DFT results

HSE06 run on HfTiO4 (hafnium titanate) (#18), (010) surface, 10.1 Å thick finished: theoretical direct band gap = 4.475 eV
r2SCAN run on chalcopyrite-type zinc tin antimonide(110), 4.4 Å thick finished: CBM depth below vacuum = 4.31 eV
optB88-vdW run on Sc3In2N5 (#166) finished: theoretical largest energy gap near the Fermi level = 0.707 eV, theoretical E_gap (HOMO-LUMO) = 0.707 eV
LDA run on SnHfO3 (#148), 2D form, 2 monolayers finished: VBM depth below vacuum = 5.26 eV